Computed values

* GaTa4C3 [P63/mmc], wavelength: 633, thickness: 10: r2SCAN, from the optical spectrum plasma energy of the free electrons 4.01 eV